HSE06-D3(BJ)//r2SCAN+rVV10 gives the etch step (*O)3SiF + HCl(g) → (*O)2SiClF + *OH (HCl breaking the Si-O back bond) on a-SiO₂ slab carrying 1.4 free OH per nm² of surface (at the Si atom initially bonded to one F (1.58 Å) and three O (1.63, 1.63, 1.65 Å), 1.65 Å bond cleaved, 1.45 nm² surface cell) (remark: not checked against measurements; one patch of a glass that a learned potential made; one site of one small amorphous model; other bonds change too; the surface is metastable, as it has a lower form) a ΔE (separated reactants → product) of -1.34 eV.
r2SCAN on r2SCAN+rVV10 geometries gives a Cl atom (in Cl4Si2; bonded to Si; one of 4 alike) of the adsorbed product of the step O-H* + O-Si(SiCl3)Cl2* → (O)2Si(SiCl3)Cl* + HCl (earlier: Si2Cl6 binds at O-H and loses Cl as HCl; SiCl3 = trichlorosilyl) on amorphous InGaZnO₄ with 6.9 OH groups/nm² (coverage = 0.86/nm2) (remark: one small patch, and a learned potential made the glass; the surface is metastable, as it has a lower form; the product may have lower forms) a ground-state Bader charge of Cl of -0.74 e, a Bader charge of Cl with the core hole (hole charge included) of 0.03 e, a Bader electron gain ΔN of the adsorbate in response to core ionization (overestimates the transferred charge) of 0.11 and a max–min spread in initial-state Cl 2p3/2 chemical shifts among like atoms of 0.38 eV.